{"formula": "VNi2Ga2", "sg": "P-3m1", "xc": "DFT-PBEsol", "rigidity modulus [GPa]": 56, "Young's modulus [GPa]": 149}
{"formula": "Ag2BeSiO4", "sg": "Pc", "xc": "DFT-r2SCAN", "rigidity modulus [GPa]": 43, "Young's modulus [GPa]": 117}
{"formula": "Li3CdZn2In3As3P3", "sg": "Pmm2", "xc": "DFT-r2SCAN", "rigidity modulus [GPa]": 38, "Young's modulus [GPa]": 94}
{"formula": "Be5GeAs2Se4", "sg": "P-4m2", "xc": "r2SCAN+rVV10", "rigidity modulus [GPa]": 57, "Young's modulus [GPa]": 139}
{"formula": "hollandite TiO2", "sg": "I4/m", "measured": "TiO2 (rutile, P42/mnm): shear modulus 111 GPa; TiO2 (tetragonal): Young's modulus 283 GPa", "xc": "r2SCAN+U", "rigidity modulus [GPa]": 42, "Young's modulus [GPa]": 113}
{"formula": "NaSn2N2", "sg": "R-3m", "xc": "r2SCAN+rVV10", "rigidity modulus [GPa]": 57, "Young's modulus [GPa]": 141}
{"formula": "VW3", "sg": "Pm-3n", "xc": "DFT-r2SCAN", "rigidity modulus [GPa]": 112, "Young's modulus [GPa]": 298}
{"formula": "KReN2", "sg": "P6_3/mmc", "xc": "DFT-r2SCAN", "rigidity modulus [GPa]": 114, "Young's modulus [GPa]": 284}
{"formula": "TiAl7", "sg": "P4/nmm", "xc": "DFT-r2SCAN", "rigidity modulus [GPa]": 52, "Young's modulus [GPa]": 134}
{"formula": "Ho2ZnIn3", "sg": "P3m1", "xc": "DFT-r2SCAN", "rigidity modulus [GPa]": 46, "Young's modulus [GPa]": 114}
{"formula": "CsAlSn4Ge", "sg": "I-4m2", "xc": "DFT-r2SCAN", "rigidity modulus [GPa]": 15, "Young's modulus [GPa]": 40}
{"formula": "W5Pd4Se", "sg": "P4/mmm", "xc": "DFT-r2SCAN", "rigidity modulus [GPa]": 82, "Young's modulus [GPa]": 220}
{"formula": "MgCd2In2As2Se2S", "sg": "Imm2", "xc": "DFT-r2SCAN", "rigidity modulus [GPa]": 21, "Young's modulus [GPa]": 56}
{"formula": "Lu5YN4", "sg": "R-3m", "xc": "DFT-PBEsol", "rigidity modulus [GPa]": 52, "Young's modulus [GPa]": 134}
{"formula": "Cu4In2Sn", "sg": "Cmcm", "xc": "DFT-r2SCAN", "rigidity modulus [GPa]": 46, "Young's modulus [GPa]": 120}
{"formula": "ZrSe2", "sg": "R-3m", "xc": "r2SCAN+rVV10", "rigidity modulus [GPa]": 17, "Young's modulus [GPa]": 43}
{"formula": "LiBe4", "sg": "I4/m", "xc": "DFT-r2SCAN", "rigidity modulus [GPa]": 72, "Young's modulus [GPa]": 166}
{"formula": "Mg2ZnN2", "sg": "R-3m", "xc": "DFT-r2SCAN", "rigidity modulus [GPa]": 43, "Young's modulus [GPa]": 113}
{"formula": "K8TaMo7O24", "sg": "P4/mmm", "xc": "DFT-r2SCAN", "rigidity modulus [GPa]": 131, "Young's modulus [GPa]": 325}
{"formula": "RuTeSe", "sg": "P213", "xc": "r2SCAN+rVV10", "rigidity modulus [GPa]": 93, "Young's modulus [GPa]": 227}
{"formula": "Y4BiSe3", "sg": "Pm-3m", "xc": "r2SCAN+rVV10", "rigidity modulus [GPa]": 40, "Young's modulus [GPa]": 101}
{"formula": "SrNb3O8", "sg": "Amm2", "xc": "DFT-r2SCAN", "rigidity modulus [GPa]": 69, "Young's modulus [GPa]": 186}
{"formula": "RhSnSbO6", "sg": "Pc", "xc": "DFT-r2SCAN", "rigidity modulus [GPa]": 98, "Young's modulus [GPa]": 254}
{"formula": "Bi2ThO4F2", "sg": "C2/c", "xc": "DFT-r2SCAN", "rigidity modulus [GPa]": 33, "Young's modulus [GPa]": 70}
{"formula": "Hf4GaSnC2", "sg": "P-6m2", "xc": "DFT-PBEsol", "rigidity modulus [GPa]": 105, "Young's modulus [GPa]": 256}
{"formula": "BiVO4", "sg": "P2_1/c", "xc": "r2SCAN+U", "rigidity modulus [GPa]": 30, "Young's modulus [GPa]": 74}
{"formula": "Pt4SeS3", "sg": "P-4m2", "xc": "DFT-r2SCAN", "rigidity modulus [GPa]": 32, "Young's modulus [GPa]": 90}
{"formula": "Nb6SnTe", "sg": "Pm-3", "xc": "r2SCAN+rVV10", "rigidity modulus [GPa]": 88, "Young's modulus [GPa]": 227}
{"formula": "InGeAsSe", "sg": "R3m", "xc": "r2SCAN+rVV10", "rigidity modulus [GPa]": 19, "Young's modulus [GPa]": 48}
{"formula": "Ir5Si3", "sg": "Pbam", "xc": "DFT-r2SCAN", "rigidity modulus [GPa]": 100, "Young's modulus [GPa]": 265}
{"formula": "RbKSi6As6", "sg": "Pmc2_1", "xc": "r2SCAN+rVV10", "rigidity modulus [GPa]": 21, "Young's modulus [GPa]": 52}
{"formula": "PaMn2", "sg": "I4/mmm", "xc": "DFT-r2SCAN", "rigidity modulus [GPa]": 56, "Young's modulus [GPa]": 135}